Within r²SCAN+rVV10, Ti-substituted Pca2₁ HfO2, 6.25% of cation sites (epitaxially strained to the (001) plane of the polar phase at +1% biaxial strain, in its own lowest-energy orientation, single Hf30Ti2O64 SQS) is found to have a mean Bader charge of Ti of 2.36 e, a mean Bader charge of Hf of 2.73 e and a mean Bader charge of O of -1.35 e.